Computed values

- wurtzite AlN in P63mc, C on N's site, net spin 2 μB at charge +1 and 1 μB at charge 0: r²SCAN (remark: such barriers missed their lab check, and real ones can be far lower) classical h⁺ capture barrier (CCD curve crossing, q_initial = 0) 0.05 eV